DFT results

When B$_{6}$N$_{5}$P [Cm] is calculated with GFN1-xTB (tight binding) (remark: doubtful), the m$_{h}$* (harmonic average over directions) is 0.594 m_0.
When Ga$_{3}$InSe$_{2}$S$_{2}$ [P3m1] is calculated with LDA+SOC, the m$_{h}$* (harmonic average over directions) is 0.226 m_0.
We ran GFN1-xTB (tight binding) on SnSi$_{5}$C$_{6}$ [Cm] and found that its m$_{h}$* (harmonic average over directions) is 1.243 m_0.
When Pb$_{4}$S$_{3}$Te [R-3m] is calculated with DFT (PBEsol) (remark: doubtful), the m$_{h}$* (harmonic average over directions) is 0.107 m_0.
We ran rSCAN on Ga6Al2NP7 [Pm] and found that its m$_{h}$* (harmonic average over directions) is 0.257 m_0.
We ran DFT (PBEsol) on Zr$_{2}$HfSiO$_{8}$ [Amm2] (remark: doubtful) and found that its m$_{h}$* (harmonic average over directions) is 2.316 m_0.
When β-Ge3N4 [P63/m] (-2% uniaxial strain along [0001]) is calculated with DFT (PBE) (remark: doubtful), the m$_{h}$* (harmonic average over directions) is 2.868 m_0.
We ran PBE+D4 on Zn$_{3}$MgO$_{4}$ [P3m1] ((0001) in-plane biaxial strain of +3%, no out-of-plane cell relaxation) and found that its m$_{h}$* (harmonic average over directions) is 0.776 m_0.